According to PBEsol, orthorhombic Gd2B3C2 [Cmmm] (+1.5% strain applied along the [001] axis) has a calculated electronic band gap of 0.00 eV.
According to HSE06+D3(BJ), trigonal ordered Ga0.625Al0.375Se0.875S0.125 [P3m1] (+1.5% shear deformation between [11-20] and [0001]) has a calculated electronic band gap of 1.73 eV.
According to r2SCAN, cubic MoCo [Pm-3m] (remark: not the ground state) has a calculated electronic band gap of 0.00 eV.
According to PBEsol, tetragonal Mg2Mo4NiRh5 [I4/mmm] has a calculated electronic band gap of 0.00 eV.
At the HSE06 level, Co4FePtNi12 [P-1] (-1% uniaxial strain along [100]) shows a calculated electronic band gap of 0.00 eV.
According to r2SCAN, LaMoO4 [I41/amd] (on the lattice of GdMoO4) has a calculated electronic band gap of 0.00 eV.
At the N12 level, orthorhombic ordered Cd0.25Hg0.75S0.25Te0.75 [Amm2] (lattice fixed to that of MgHg3STe3) shows a calculated electronic band gap of 0.00 eV.
According to AM05, tetragonal ordered ZrPdCuGa0.5Al0.25In0.25 [I-42m] has a calculated electronic band gap of 0.00 eV.
At the rev-vdW-DF2 level, monoclinic AuAgBr5 [C2/m] shows a calculated electronic band gap of 0.00 eV.
According to HSE06+D3, C10H10Fe [P21/c] (at 3 GPa) has a calculated electronic band gap of 4.89 eV.
At the PBEsol level, orthorhombic TaMoMn [Imma] shows a calculated electronic band gap of 0.00 eV.
According to r2SCAN, tetragonal Mg2HfPb [P4/mmm] has a calculated electronic band gap of 0.00 eV.
According to rev-vdW-DF2, trigonal ZrSnPtS6 [P3m1] has a calculated electronic band gap of 0.46 eV.
According to HSE12s, tetragonal Sr3Ga [P4/mmm] has a calculated electronic band gap of 0.00 eV.
At the evGW@r²SCAN level, rhombohedral KIrSe2 [R-3m] (lattice fixed to that of KIrS2) shows a calculated electronic band gap of 2.07 eV.
According to r²SCAN-L, monoclinic Pt2GaSi [P21/m] has a calculated electronic band gap of 0.00 eV.
At the vdW-DF2 level, cubic Sr3SnSe [Pm-3m] shows a calculated electronic band gap of 0.00 eV.
According to HSE06, Ca4Pd3Zn [Pmm2] has a calculated electronic band gap of 0.00 eV.
According to HSE06, Ga2InAs2Sb [P3m1] has a calculated electronic band gap of 0.00 eV.
At the r2SCAN level, tetragonal YMn2PbSi [I4mm] (lattice fixed to that of YMn2GeSi) shows a calculated electronic band gap of 0.00 eV.
According to r2SCAN, tetragonal In2GaN3 [P-4m2] has a calculated electronic band gap of 0.31 eV.
At the WC level, trigonal KMgBiCl6 [P312] (under 3 GPa) shows a calculated electronic band gap of 3.88 eV.
At the vdW-DF-C09 level, triclinic indium tantalate [P1] shows a calculated electronic band gap of 2.89 eV.
At the SCAN level, Sc4Te3Se [Cmmm] (+2.4% uniaxial strain along [100], other dimensions held) shows a calculated electronic band gap of 0.00 eV.
According to MS2, tetragonal Na2ZnGeTe4 [I-4] has a calculated electronic band gap of 1.48 eV.
At the HSE06 level, rhombohedral Pb2Sn2MgSe5 [R3m] (lattice fixed to that of Pb2Sn2MgS5) shows a calculated electronic band gap of 0.00 eV.
At the HSE06 level, rhombohedral NaLiGeTeO6 [R3] (lattice fixed to that of NaLiTiTeO6) shows a calculated electronic band gap of 4.74 eV.
At the HSE06 level, CuSiP2 [I-42d] shows a calculated electronic band gap of 0.00 eV.
At the r2SCAN level, monoclinic Na2Li2IrO4 [C2/m] shows a calculated electronic band gap of 0.00 eV.
At the B3PW91 level, triclinic HgGaCl4 [P-1] (under 1 GPa) shows a calculated electronic band gap of 4.20 eV.
At the PBEsol level, Ta2Nb2VC5 [R3m] (+0.75% biaxial strain in the (0001) plane) shows a calculated electronic band gap of 0.00 eV.
According to PBEsol, tetragonal TaRh2Al [P4/mmm] has a calculated electronic band gap of 0.00 eV.